First-principles data

r2SCAN predicts that Sr6CaHf(BO3)6 in No. 148 has a number of electrons in occupied 5d states per Hf atom of 1.8, a DOS-weighted average of E − E_VBM over occupied Hf 5d states of -4.06 eV, a number of electrons in occupied 2p states per B atom of 1.1, a DOS-weighted average of E − E_VBM over occupied B 2p states of -4.00 eV, a number of electrons in occupied 2p states per O atom of 5.1 and a DOS-weighted average of E − E_VBM over occupied O 2p states of -2.34 eV. r²SCAN+rVV10 shifted to the HSE06 gap predicts that C30H28F4N12O6 in No. 2 has a principal refractive index at 589 nm (29° from b) of 1.59, a n (λ = 589 nm, E at 39° to a) of 1.70 and a n (λ = 589 nm, E at 29° to c) of 1.79. r2SCAN gives Pd8CuSi2 in Immm an Im ε_inter at ħω = 0.5 eV of 96, an Im ε_inter at ħω = 0.75 eV of 57, an Im ε_inter at ħω = 1 eV of 41, an Im ε_inter at ħω = 1.25 eV of 35, an Im ε_inter at ħω = 1.5 eV of 30 and an Im ε_inter at ħω = 2 eV of 19. HSE06 predicts that BiAuS2 in No. 8 has a calculated band-gap energy of 1.56 eV. r2SCAN predicts that Sr2MgPtO6 in No. 225 has a largest on-site spin moment (sphere-integrated) of 0.50 μ_B. r²SCAN+rVV10 gives HgPu(SO4)2 in C2/m an average volume per atom of 16.9 A^3/atom. r2SCAN gives Hf2Pd3Au4 in No. 12 a number of electrons in occupied 5d states per Hf atom of 2.9, a normalized first moment of the occupied Hf 5d projected density of states about E_F of -3.23 eV, a number of electrons in occupied 4d states per Pd atom of 9.3, a normalized first moment of the occupied Pd 4d projected density of states about E_F of -3.11 eV, a number of electrons in occupied 5d states per Au atom of 9.6 and a normalized first moment of the occupied Au 5d projected density of states about E_F of -5.05 eV. r2SCAN gives Pd2AgAu in No. 160 a Pd–Pd nearest-neighbor distance of 2.77 Å, a Pd–Ag nearest-neighbor distance of 2.81 Å and an Au–Au nearest-neighbor distance of 2.83 Å. HSE06 gives Tb7RuI12 in No. 148 (remark: 4f levels left out) a calculated lowest direct bandgap of 0.24 eV. r2SCAN gives Hf2FePdCu2Al2 in No. 115 a net spin moment of 0.00 μ_B/atom. r2SCAN predicts that Mg8RuZn2 in No. 12 has an Im ε_inter at ħω = 3 eV of 11 and an Im ε_inter at ħω = 5 eV of 2.3. r2SCAN gives Tl2CrHf2S6 in C2/m an average volume per atom of 24.4 A^3/atom.